First-principles data

With r2SCAN, we obtain for Li2GaBO4 (I-4) an electron effective mass of 0.56 m₀.